Calculated properties

amorphous In-Ga-Zn oxide (In:Ga:Zn = 1:3:2), O atom (neighbours Ga at 1.89 Å (which has 3 O), Ga at 1.91 Å (4 O), In at 2.18 Å (6 O), Zn at 2.45 Å (5 O); 3.21 Å from the defect) at an O vacancy holding one H (charge 0; as H on metal; the missing O was bonded to 3 Ga; nearest metals Ga at 1.9 Å, Ga at 1.9 Å, Ga at 2.0 Å, Ga at 3.3 Å and Ga at 3.3 Å) by HSE06 on r2SCAN geometries (remark: a learned potential made the glass; it may ionize in a larger cell; this form is never the stable one in HSE06) -> site-projected s spin magnetisation (PAW sphere) 0.010 electrons, spin-up minus spin-down p occupancy of the atom's PAW sphere 0.051 electrons
amorphous InGaZnO4, O atom (bonded to 1 In, 1 Ga and 1 Zn; to 2 In, 1 Ga and 1 Zn without the defect; 2.59 Å from the defect) at interstitial H (charge -1; as a hydroxyl; nearest metals Zn at 2.4 Å, Ga at 2.4 Å, Zn at 2.5 Å, In at 2.7 Å and In at 2.8 Å) by DFT-r2SCAN (remark: not checked against measurements; a learned potential made the glass; metals trap two of the electrons, and in HSE06 such forms are almost never as stable as charge +1; without the cell's charged background, about 0.2 eV higher per unit of positive charge; with the core hole its sign may differ) -> initial-state contribution to the O 1s binding energy shift from the average over O atoms in the defect-free film -0.72 eV, defect-induced initial-state shift in the O 1s binding energy of the same atom -0.29 eV
gas-phase dissociative electron attachment e⁻ + InEt2Cl → InEtCl⁻ + C2H5 by r2SCAN-D4//ωB97X-D3(BJ) (remark: not checked against measurements) -> 0 K thermochemical limit for the reaction 0.17 eV
tetragonal PbTiO3 (space group P4mm, tetragonal), O-site C (CO), on the 2c site with 2 Ti neighbours at a mean 1.97 Å, in the growth that favours it most, with chemical potentials relative to the elements of 0 eV for C and -2.69 eV for O by r2SCAN with HSE06 band edges (remark: not checked against measurements) -> formation energy (charge +4, Fermi level at VBM) -2.15 eV, formation energy (charge +3, Fermi level at VBM) 0.32 eV, formation energy (charge +2, Fermi level at VBM) 1.58 eV, formation energy (charge +1, Fermi level at VBM) 3.39 eV, formation energy (charge 0, Fermi level at VBM) 5.40 eV, formation energy (charge -1, Fermi level at VBM) 6.67 eV
gas-phase dissociative ionization e⁻ + AlMe(NH2) → Al(NH2) + CH3⁺ + 2 e⁻ by r2SCAN-D4//ωB97X-D3(BJ) (remark: not checked against measurements) -> 0 K thermochemical limit for the reaction 11.93 eV
regular Si-Si bond near the SiO2/Si(001) interface (model 2), 1.9 Å into the Si from interface 1 by HISS (remark: one site in one model; one charge is only metastable; the same calculation in HSE06 missed its lab check) -> +2/+1 CTL with respect to the VBM of Si -0.09 eV, +2/0 CTL with respect to the VBM of Si -0.71 eV, +1/0 CTL with respect to the VBM of Si -1.33 eV
polar orthorhombic (Pca21) HfO2 with Zr on 50% of the cation sites, with the dopants filling adjacent cation planes in turn, normal to the polar phase's c axis, stress-free, Hf16Zr16O64 cell by DFT-HSE06 (remark: not checked against measurements) -> tr(ε∞)/3 4.56
clean Mo(110) surface, tetrakis(dimethylamido)molybdenum adsorbed on a full inhibitor layer of bis(dimethylamino)dimethylsilane (bound by SiMe2(NMe2)2 → SiC6H17N2* + ½ H2; 2.0 per nm²), less one molecule per cell,, 1.54 nm² cell, gas at 10 Pa by transition-state theory on rev-vdW-DF2//r2SCAN+rVV10 (remark: not checked against measurements; the inhibitors move aside, over an unknown barrier; with estimated vibrations) -> log10 θ_mol,eq (fractional, non-reactive) at 250 °C -4.4
antipolar orthorhombic (Pbca) Hf0.5Zr0.5O2 with La on 6.25% of the cation sites, Sc on 6.25% of the cation sites and compensating vacancies on 3.12% of the O sites, stress-free, one quasi-random Hf14Zr14La2Sc2O62 cell by DFT-r2SCAN (remark: not checked against measurements) -> min(apc, bpc, cpc) 5.045 Å, intermediate pseudocubic lattice parameter 5.133 Å, largest pseudocubic lattice parameter 5.271 Å
In-Ga-O in the amorphous phase (In:Ga at. ratio 1:5), Ga atom (bonded to 4 O at 1.82 to 1.91 Å), defect-free, quenched sample 2 by r2SCAN with semicore states (remark: such values missed their lab check; a learned potential made the glass) -> C_Q(⁷¹Ga) 14.2 MHz
tetragonal TiAlN2 (titanium aluminum nitride) (space group I4_1/amd, tetragonal), interstitial F atom (F_i), most stable site, F takes a site of N and pushes that atom out, F next to 2 Al and 3 Ti and 1 N, host N displaced off the lattice sites, F taken from HF with release of H2 by DFT-r2SCAN (remark: not checked against measurements) -> dissolution energy neglecting zero-point vibrations 4.69 eV, dissolution energy including zero-point vibrational energy 4.65 eV
aqueous complex formation ([Ni(H2O)6]^2+ + C2H3O2^- = [Ni(C2H3O2)(H2O)5]^+ + H2O), ligand, in any protonation state: acetate by ωB97M-V/SMD//B3LYP-D4 with no outer waters (remark: this method missed its lab check; the method's mean absolute error on like measurements is 8.1 log units) -> log stability constant (log₁₀ K) at 25 °C 8.0, standard reaction Gibbs energy at 25 °C -45.8 kJ mol⁻¹
rhombohedral Sb2Te3 (space group R-3m), vanadium (V, which isn't a vacancy) on Sb's site by DD-RSH-CAM (remark: this charge state isn't settled) -> nearest-neighbor V-Te distance (charge state -1) 2.90 Å, V dopant offset from the lattice site at q = -1 0.22 Å
wurtzite-structure AlN with 16.7% of its cation sites occupied by In, (0001) film at -1% biaxial strain, one quasi-random Al40In8N48 cell, single domain by DFT (LDA) (remark: not checked against measurements) -> e33 1.29 C m⁻², e31 -0.70 C m⁻², e15 -0.46 C m⁻², effective piezoelectric stress coefficient e31,f of a clamped film -1.08 C m⁻²
gas-phase dissociation MgCl(OEt) → Mg(OEt) + Cl by ωB97M-V//ωB97X-D3(BJ) (remark: not checked against measurements) -> dissociation energy at 0 K 4.88 eV
cubic TiN (titanium nitride) (space group Fm-3m, cubic), freestanding 0.83-nm-diameter nanowire oriented along the [100] direction, 24 atoms per repeat, as Ti12N12 by RPBE on rescaled r2SCAN geometries (remark: not checked against measurements) -> energy per atom relative to the bulk crystal at 0 K 0.397 eV per atom, excess energy per unit nominal surface area at 0 K 1.36 J m-2
surface dissociation step COH* + * → CO* + H* on Al/Sc-terminated Al3Sc(111) by rev-vdW-DF2 -> O-H bond length in the transition state (breaking bond) 1.29 Å, imaginary frequency of the transition state (magnitude, rigid slab) 1443 1/cm, q_ads(TS), net Bader charge -1.95 e, ZPE correction to the forward barrier -0.18 eV
the second intermediate in the aqueous cleavage of the Si-Ge bond of SiH2(OH)-GeH3 (a cluster model of SiGe) by OH⁻, 3 further explicit waters, etchant at 1 mol/L, associative path; at this point: with the bond broken and a new group on the center by ωB97M-V/SMD//B3LYP-D4 -> IAO charge on the central Si atom 1.38 e, IAO partial charge of the leaving germanium atom -0.38 e
amorphous Si3N4 with 4.3 NH2 and 4.3 NH per nm², reaction C2H2N3* + H2 → triazole + H* at a full inhibitor layer of 1,2,4-triazole (bound by triazole + NH2* → C2H2N3* + NH3; 3.4 per nm²), 1.16 nm² cell, gas at 10 Pa by transition-state theory on optB88-vdW//r2SCAN+rVV10 (remark: r2SCAN+rVV10 missed its lab check on layers' densities and losses; its edge-sharing tetrahedra may be unusually reactive; one patch of a glass that a learned potential made; the slab has a lower form) -> Arrhenius activation energy of the surface reaction starting from the adsorbed state at 250 °C 2.83 eV, log k (base 10, k in s⁻¹) for the surface reaction from the adsorbed state at 250 °C -14.2, log10 of the fraction of impinging molecules that react at 250 °C -27.4
romarchite (SnO), Sn-site As (AsSn) by DFT-HSE06 (remark: this method missed its lab check) -> most positive thermodynamically stable charge state 1 e, lowest stable charge state 0.00 e
CC(O)CHC(C)O* → CHC(C)O* + CCO* on Rh(211) precovered with 5.6 O atoms/nm², 1.07 nm² cell by rev-vdW-DF2 (remark: the layer rearranges into a higher form than its reference, and a lower one may exist; the search may have missed a lower arrangement of the layer) -> C–C separation in the transition state of the bond undergoing scission 1.94 Å, imaginary frequency of the transition state (magnitude, rigid slab) 269 1/cm, q_ads(TS), net Bader charge -0.89 e, ZPE correction to the forward barrier -0.07 eV
R3m InGaZnO4 with 25% of the In atoms replaced by Hf (3.1×10²¹ cm⁻³), crystal with Ga and Zn in separate layers, periodic array of neutral dopants, at the undoped r2SCAN lattice, no spin-orbit coupling by LAK on r2SCAN geometries (remark: not checked against measurements) -> EF − EC (undoped host with the same number of electrons in jellium) 1.961 eV
Mo-doped Nb(110) (one substitutional Mo in the topmost layer) by rev-vdW-DF2 -> Mo height above the topmost atoms of the clean surface -0.13 Å, Mo displacement from the ideal lattice site 0.14 Å, closest molybdenum–niobium contact distance 2.67 Å, AIM atomic charge q_Mo -0.57 e, largest atomic displacement in the host lattice 0.06 Å
Te substituting for Hf at the 180° domain wall on (010) in ferroelectric orthorhombic (Pca2_1) Hf0.5Zr0.5O2, with the tetragonal pattern reversed and the polar layers in register, which is locally Pbca, cations ordered in planes that alternate along c, charge 0, defect at (0, 0, 0) of the non-polar parent's cell, one defect per 53 Å² of wall by PBEsol on r2SCAN+rVV10 geometries (remark: not checked against measurements) -> defect binding energy at the domain wall, where positive values favour binding 0.027 eV, unsigned energy difference of the defect between the two domains 0.000 eV
alpha-quartz SiO2, O-site C (CO), charge -1, C1 symmetry, atom: the defect's C, with 2 Si as neighbours by HSE06 at r2SCAN's lattice -> highest single-atom vibrational wavenumber with all other atoms frozen 1049 1/cm
adsorbate-free CoSi2(111) cut to expose an intact Si-Co-Si sandwich layer, Ta atom (in Cl3Ta; bonded to 3 Cl, and to 4 Si and 3 Co of the surface) of reacted TaCl5 (split into Cl3Ta (on Co and Si), Cl (on Si) and Cl (on Co and Si)), coverage 0.91 per nm² by r2SCAN+rVV10 (remark: other products may be lower) -> minimum Ta–Cl bond length 2.31 Å, maximum Ta–Cl bond length 2.72 Å, shortest adsorbate–surface Ta–Si distance 2.49 Å, d_max(Ta–Si_surf) 2.89 Å, shortest adsorbate–surface Ta–Co distance 2.60 Å, d_max(Ta–Co_surf) 2.80 Å
isolated neutral Si–Ag diatomic system, lowest electronic state found, head-on collision, by centre-of-mass energy by scalar-relativistic PBE0 (remark: not checked against measurements) -> distance of closest approach r0 at E = 1 eV 1.799 Å, distance of closest approach r0 at E = 3 eV 1.689 Å, distance of closest approach r0 at E = 10 eV 1.490 Å, distance of closest approach r0 at E = 30 eV 1.258 Å, distance of closest approach r0 at E = 100 eV 1.004 Å, distance of closest approach r0 at E = 300 eV 0.779 Å
wurtzite AlN alloyed with In at 25% of cation sites, with In filling contiguous (0001) planes in turn, stress-free, Al36In12N48 cell, uniform polarization reversal through the layered hexagonal structure by r2SCAN+rVV10 -> average anion displacement relative to the cations 1.316 Å, effective charge of an anion over its travel -2.92 e
4H-SiC:Sb (P63mc, [Sb] = 3.0×10²¹ cm⁻³, 6.25% of Si sites), periodic array of neutral dopants, site beside 4 C (quasi-cubic), at the undoped r2SCAN lattice, site symmetry 3m, no spin-orbit coupling by DFT-r2SCAN (remark: not checked against measurements; another form is close in energy, and other methods may prefer it) -> Fermi level position above the conduction band edge of the undoped host in the rigid-band approximation (RBA) at the same electron count 0.545 eV, DOS(EF) of the pristine host under equivalent rigid-band electron doping 1.1e+22 per eV per cm³
the gas-phase reaction Ru(PhEt)(cod) → Ru(cod) + PhEt, PhEt: ethylbenzene, cod: 1,5-cyclooctadiene by r2SCAN-D4//PBE0-D3(BJ) (remark: not checked against measurements) -> bond-breaking enthalpy at 298 K 248.7 kJ mol⁻¹
gas-phase reaction Sb(iBu)Cl2 → SbCl2 + iBu by ωB97M(2)//PBE0-D3(BJ) -> bond-breaking enthalpy at 298 K 248.7 kJ mol⁻¹
tetragonal P42/nmc phase of ZrO2 with La (3.12% of cation sites) and Al (3.12% of cation sites), charge-balanced by vacancies on 1.56% of the O sublattice, stress-free, one quasi-random Zr30LaAlO63 cell by r2SCAN+rVV10 -> average QTAIM atomic charge of La 2.16 e, average QTAIM atomic charge of Zr 2.69 e, average QTAIM atomic charge of Al 2.58 e, average QTAIM atomic charge of O -1.36 e